First-principles data

- tetragonal BiY4La4Sb3 (I4mm): optB88-vdW (remark: doubtful: it includes the strain energy of another functional's geometry) formation energy referenced to the P4/nmm phases of LaYBi and LaYSb 1.365 meV per atom